DFT results

HISS predicts that an Ga3≡N• dangling bond near the Al₂SiO₅/GaN(0001) interface (1.3 Å deep in GaN, interface 2, N-face (0001̄) GaN/Al₂SiO₅) (remark: one site in one model; shallow levels aren't counted) has a stable charge with the Fermi level at the VBM of GaN of 0.00 e and a stable charge with the Fermi level at the CBM of GaN of -1 e.
HISS gives a missing nitrogen atom near the interface of Al₀.₂₅Ga₀.₇₅N coherently grown on GaN(0001) (4.1 Å into the Al0.25Ga0.75N from interface 2, the N face, (000-1), of GaN against Al0.25Ga0.75N, at a site bonded to 1 Al + 3 Ga) (remark: one site in one model; shallow levels aren't counted) a stable charge with the Fermi level at the VBM of GaN of 3 e and a stable charge with the Fermi level at the CBM of GaN of -1 e.
HISS predicts that a Ga dangling bond (backed by three N) with added H near the interface of SiO2 on the polar faces of GaN (0.7 Å deep in GaN, interface 1, Ga-face (0001) GaN/SiO₂) (remark: one site in one model; shallow levels aren't counted; a lower structure may be missing; the passivant doesn't stay bonded at the defect; the defect moves or rebonds away from this site; its depth differs with its charge) has a stable charge with the Fermi level at the VBM of GaN of 2 e and a stable charge with the Fermi level at the CBM of GaN of 0.00 e.
HISS gives near-interfacial nitrogen vacancy in the Al₂O₃/GaN(0001) system (interface 1: Ga-polar GaN(0001) against Al₂O₃, site 4.1 Å into GaN with 4 Ga neighbours) (remark: one site in one model; shallow levels aren't counted) a stable charge with the Fermi level at the VBM of GaN of 3 e and a stable charge with the Fermi level at the CBM of GaN of -1 e.